Relaxed structures from a DFT study of the reaction SiH3CH3* → CH3* + SiH3* on Si-terminated tetragonal WSi2(112) precovered with 4.0 N(CH3)2 per nm²

They can include metastable forms and reference structures, such as a clean host or a free molecule. Learned potentials proposed many of the starting structures, and made any amorphous part.

A slab (C10H30N5Si60W24), relaxed in rev-vdW-DF2 with the first 48 atoms held:
129
Lattice="12.8777 0 0 -3.2607 9.6582 0 0 0 27.5" pbc="T T F"
Si 3.079 3.092 6
Si 9.518 3.092 6
Si -0.154 6.311 6
Si 6.285 6.311 6
Si 3.051 9.531 6
Si 9.49 9.531 6
Si 5.51 2.3 6.67
Si 11.949 2.3 6.67
Si 2.276 5.519 6.67
Si 8.715 5.519 6.67
Si -0.957 8.739 6.67
Si 5.482 8.739 6.67
W 1.479 1.485 7.322
W 7.918 1.485 7.322
W 4.685 4.705 7.322
W 11.124 4.705 7.322
W 1.451 7.924 7.322
W 7.89 7.924 7.322
Si 3.887 0.671 7.973
Si 10.326 0.671 7.973
Si 0.654 3.89 7.973
Si 7.093 3.89 7.973
Si 3.86 7.109 7.973
Si 10.299 7.109 7.973
Si 3.085 3.098 8.643
Si 9.524 3.098 8.643
Si -0.148 6.317 8.643
Si 6.29 6.317 8.643
Si 3.057 9.537 8.643
Si 9.496 9.537 8.643
W 5.493 2.283 9.294
W 11.932 2.283 9.294
W 2.26 5.503 9.294
W 8.699 5.503 9.294
W -0.973 8.722 9.294
W 5.465 8.722 9.294
Si 1.462 1.468 9.946
Si 7.901 1.468 9.946
Si 4.668 4.688 9.946
Si 11.107 4.688 9.946
Si 1.435 7.907 9.946
Si 7.874 7.907 9.946
Si 3.893 0.676 10.616
Si 10.332 0.676 10.616
Si 0.66 3.896 10.616
Si 7.099 3.896 10.616
Si 3.866 7.115 10.616
Si 10.304 7.115 10.616
W 3.05 9.536 11.246
W 3.085 3.095 11.254
W 9.517 3.1 11.272
W -0.15 6.316 11.262
W 6.289 6.31 11.255
W 9.496 9.536 11.266
Si 5.514 2.302 11.868
Si 11.943 2.304 11.891
Si 2.283 5.511 11.88
Si 8.708 5.529 11.888
Si -0.966 8.739 11.88
Si 5.493 8.741 11.877
Si 1.461 1.459 12.769
Si 7.895 1.464 12.78
Si 4.647 4.688 12.78
Si 11.111 4.68 12.788
Si 1.427 7.899 12.759
Si 7.858 7.889 12.827
W 10.336 0.683 13.149
W 0.68 3.909 13.146
W 3.882 7.145 13.137
W 3.909 0.69 13.161
W 7.114 3.918 13.168
W 10.33 7.133 13.168
Si 3.009 9.5 13.832
Si 3.016 3.065 13.872
Si 9.524 3.05 13.878
Si -0.167 6.256 13.865
Si 6.236 6.283 13.864
Si 9.457 9.486 13.864
Si 5.508 2.371 14.332
Si -0.725 2.213 14.529
Si 8.86 5.502 14.519
Si 2.305 5.665 14.493
Si -0.799 8.7 14.514
Si 5.436 8.885 14.512
N 2.449 5.471 16.227
H 4.529 5.842 16.219
N -0.697 8.647 16.249
N 5.253 9.019 16.237
N 12.115 2.217 16.282
N 8.616 5.546 16.256
H 8.798 7.65 16.296
H 10.247 0.538 16.39
H 3.738 0.732 16.363
H 11.025 4.027 16.381
H 3.403 8.003 16.381
H 0.458 0.51 16.508
H 8.194 3.491 16.503
H 0.451 4.907 16.525
H -1.786 6.851 16.459
H 4.068 4.209 16.784
C 3.776 5.282 16.794
C 8.316 6.838 16.861
H 7.222 7.034 16.866
C 9.416 0.185 17.017
C 11.364 3.207 17.032
H 1.637 3.656 16.983
C 7.959 4.46 16.966
H 6.854 4.573 16.962
C 1.439 4.75 16.975
C 4.074 8.628 16.988
C 0.107 9.585 17.014
C -0.089 1.244 17.119
C -1.222 7.57 17.07
H 3.51 9.524 17.32
H 8.886 1.07 17.424
H 10.468 2.762 17.506
H 0.979 9.077 17.472
H -0.398 7.031 17.577
H 2.773 0.379 17.831
H 12.078 0.695 17.768
H 0.647 1.74 17.783
H -0.897 3.643 17.84
H 3.801 5.63 17.842
H 8.676 6.87 17.906
H -1.896 7.965 17.855
H 4.356 8.057 17.892
H 6.567 9.279 17.878
H 8.297 4.438 18.018
H 1.413 5.103 18.022
